Simulation summary

When Na2CaZn2Se4 (C2/m) is calculated with HSE06 hybrid DFT, the computed band-gap energy is 2.6 eV.

When CaEuAu2Bi2 (P3m1, no. 156) is calculated with HSE06 hybrid DFT, the computed band-gap energy is 0.0 eV.

We ran r2SCAN meta-GGA on Zr2Be2Zn (Cmmm, no. 65) and found that its computed band-gap energy is 0.0 eV.

When C14H12BrNO4 (C2, no. 5) is calculated with HSE06 hybrid DFT, the computed band-gap energy is 4.6 eV.

When C4H4BrN2O3Rb (P21/c) is calculated with r²SCAN+rVV10, the computed band-gap energy is 3.5 eV.

We ran r2SCAN meta-GGA on Sr12Au5In (Immm) and found that its computed band-gap energy is 0.0 eV.

We ran HSE06 hybrid DFT on orthorhombic manganese(II) orthovanadate and found that its computed band-gap energy is 3.0 eV.

When MnSi(BO3)2 (R-3, no. 148) is calculated with r²SCAN+U, the computed band-gap energy is 5.2 eV.

When Li3Pm2DyS6 (C2/m, no. 12) is calculated with HSE06 hybrid DFT (remark: 4f levels left out), the computed band-gap energy is 2.7 eV.

We ran HSE06 hybrid DFT on CdIn2F8 (C2/m, no. 12) and found that its computed band-gap energy is 5.6 eV.

We ran HSE06 hybrid DFT on TaNiSe5 (Cmcm) and found that its computed band-gap energy is 0.0 eV.

We ran r²SCAN+U on Tl2HgNpBr6 (R3, no. 146) and found that its computed band-gap energy is 1.6 eV.

When YbBr3 (C2/m) is calculated with HSE06 hybrid DFT, the computed band-gap energy is 2.5 eV.

When CrZr2Se4 (C2/m, no. 12) is calculated with HSE06 hybrid DFT, the computed band-gap energy is 0.0 eV.

We ran HSE06 hybrid DFT on C18H10Cl2 (P-1, no. 2) and found that its computed band-gap energy is 1.7 eV.

We ran HSE06 hybrid DFT on BaSnV2O8 (P-3, no. 147) and found that its computed band-gap energy is 5.0 eV.

We ran HSE06 hybrid DFT on Tb2OS2 (P2_1/c, no. 14) (remark: 4f levels left out) and found that its computed band-gap energy is 3.5 eV.

When lanthanum copper oxytelluride (LaCuOTe) (P4/nmm, no. 129) is calculated with HSE06 hybrid DFT, the computed band-gap energy is 2.2 eV. In the lab, LaCuOTe (P4/nmm) shows a band gap of 2.3 eV (ZrCuSiAs type, direct).

We ran HSE06 hybrid DFT on silver potassium nitrate (KAg(NO3)2) (P2_1/c, no. 14) and found that its computed band-gap energy is 4.2 eV.

When Ba3Pu4O12 (Im-3, no. 204) is calculated with r2SCAN meta-GGA, the computed band-gap energy is 0.8 eV.

We ran HSE06 hybrid DFT on KLi2Bi3S6 (C2/m) and found that its computed band-gap energy is 1.9 eV.

We ran HSE06 hybrid DFT on K3Ce2ZrSe6 (C2/m, no. 12) and found that its computed band-gap energy is 0.6 eV.

We ran HSE06 hybrid DFT on Na2UTiN4 (P2/m) and found that its computed band-gap energy is 1.7 eV.

We ran HSE06 hybrid DFT on Ca2FeNi3As4 (P-4m2, no. 115) and found that its computed band-gap energy is 0.0 eV.

We ran r2SCAN meta-GGA on Ti3Co2Si4 (C2/m, no. 12) and found that its computed band-gap energy is 0.0 eV.

We ran r²SCAN+rVV10 on C11H14N2O7S (P2_1, no. 4) and found that its computed band-gap energy is 4.0 eV.

When La5Ru (C2/m, no. 12) is calculated with r2SCAN meta-GGA, the computed band-gap energy is 0.0 eV.

When ScMoF6 (Fm-3m) is calculated with GW (G0W0 from r²SCAN), the computed band-gap energy is 5.7 eV.

We ran HSE06 hybrid DFT on GdCo3 (R-3m, no. 166) and found that its computed band-gap energy is 0.0 eV.

We ran HSE06 hybrid DFT on TlHgInCl2 (P2_1/m, no. 11) and found that its computed band-gap energy is 1.4 eV.

When Rb3TlAc2O6 (C2/m, no. 12) is calculated with r2SCAN meta-GGA, the computed band-gap energy is 1.9 eV.

We ran r2SCAN meta-GGA on WAlGe (I4mm, no. 107) and found that its computed band-gap energy is 0.0 eV.